When Au4MoTe4 [P1] is calculated with r2SCAN+rVV10, the formation energy from the elements is -0.05 eV/atom.